Calculated properties

Q: What does r2SCAN on r2SCAN+rVV10 geometries give for 2H-stacked MoTe2 (P63/mmc) in which niobium substitutes for 4.17% of the molybdenum atoms (impurity density 5.4×10²⁰ cm⁻³) (bulk layered compound, periodic impurities in the neutral charge state, lattice vectors from r2SCAN+rVV10 before doping, SOC off) (remark: the same calculation in HSE06 missed its lab check)?
A: The calculated ΔE_g (undoped host, same hole density, jellium background) is 0.005 eV.

Q: What does r2SCAN meta-GGA give for NaCl (No. 225) ([100] tensile deformation with full transverse and shear relaxation)?
A: The ε_trans (⊥ load, ⊥ [010]) at ε_axial = +9.4% is -1.2 % and the ε_trans (⊥ load, ⊥ [010]) at ε_axial = +10% is -1.3 %.